Simulation summary

W2N [P6_3/mmc] by HSEsol => mean density of states in a window of roughly ±0.2 eV centred on EF 0.382 states/eV per atom
AlInNi2Pt2Ti2 [P-4m2] by rev-vdW-DF2 => mean density of states in a window of roughly ±0.2 eV centred on EF 0.807 states/eV per atom
Ni2AuSi [P4/mmm] by WC => mean density of states in a window of roughly ±0.2 eV centred on EF 0.740 states/eV per atom, Fermi-surface average of vF 3.150 10⁵ m/s
SrRuPb2O6 [R-3] by revTPSS => mean density of states in a window of roughly ±0.2 eV centred on EF 0.280 states/eV per atom, spin polarization around the Fermi energy 54.78 %, largest on-site spin moment 1.332 μB
ScPt [Cmcm] by rev-vdW-DF2 => mean density of states in a window of roughly ±0.2 eV centred on EF 0.757 states/eV per atom, Fermi-surface average of vF 3.892 10⁵ m/s
Ga2CuAu4Y [P4/mmm] by DFT-r2SCAN => mean density of states in a window of roughly ±0.2 eV centred on EF 0.357 states/eV per atom
Hf2V3Co [R-3m], +1% uniaxial strain along [11-20] by DFT-r2SCAN => mean density of states in a window of roughly ±0.2 eV centred on EF 0.633 states/eV per atom, strain energy 0.785 meV/atom, axial stress under uniaxial loading (tensile positive) 1.642 GPa
NbHfTi2C4 [P4mm], on the lattice of Ti2TaNbC4 by r²SCAN+SOC => mean density of states in a window of roughly ±0.2 eV centred on EF 0.223 states/eV per atom
ScCaSb [P4/nmm] by DFT-PBEsol => mean density of states in a window of roughly ±0.2 eV centred on EF 1.110 states/eV per atom, isotropic shear modulus μ (Hill approximation) 32.18 GPa, Hill Young's modulus EH 80.08 GPa, elastic tensor component C11 88.56 GPa, elastic tensor component C12 31.80 GPa, elastic tensor component C13 32.28 GPa
Pt3Au2La [Cmmm] by r²SCAN+SOC => mean density of states in a window of roughly ±0.2 eV centred on EF 0.526 states/eV per atom
Zr2Co2Ag [Immm], on the lattice of Zr2Co2Cu by DFT-HSE06 => mean density of states in a window of roughly ±0.2 eV centred on EF 0.490 states/eV per atom
In6Pd [P4/mmm] by DFT-HSE06 => mean density of states in a window of roughly ±0.2 eV centred on EF 0.381 states/eV per atom